trigonal Zn4Re2Te5O26 (P-3)
functional: r²SCAN+rVV10
modulus of rigidity: 45 GPa
E: 110 GPa

triclinic Cu13Ta3Nb9O36 (P1), neutral O vacancy defect (Vac_{O})
functional: r²SCAN
net magnetic moment of the vacancy supercell relative to the pristine supercell: 0.47 Bohr magnetons

orthorhombic ordered Rb0.5Na0.5CuO2 (Pnma)
functional: r²SCAN
theoretical density: 3.84 g/cm3
energy relative to the most stable decomposition products: 38 meV per atom
E_coh per atom: 3.73 eV per atom

orthorhombic AgCu2PS4 (Pmn21)
functional: r²SCAN
calculated direct gap Eg^dir: 1.67 eV

triclinic ZnV7O17 (P-1)
functional: r²SCAN
volume per atom: 14 Å³ per atom

monoclinic KMnW2O8 (C2/c)
functional: HSE06
calculated direct gap Eg^dir: 3.40 eV

rhombohedral ordered CaTe0.2S0.8 (R-3m)
functional: r²SCAN
volume per atom: 25 Å³ per atom

rhombohedral Rb2Ca3Si4Te4O24 (R-3)
functional: HSE06
calculated Eg: 5.4 eV

Lu2Zr3C2O4 (P-3m1)
functional: r²SCAN
volume per atom: 13 Å³ per atom

AgPt2SeS2 (C2/m)
functional: r²SCAN+rVV10
formation enthalpy: -0.4 eV per atom

VW2O6 (P42/mnm)
functional: r²SCAN
theoretical density: 8.81 g/cm3
energy relative to the most stable decomposition products: 20 meV per atom
E_coh per atom: 6.49 eV per atom
density of states at the Fermi level: 0.08 per eV per atom

tetragonal Hf5Si3 (I4/mcm)
functional: r²SCAN
modulus of rigidity: 86 GPa
E: 216 GPa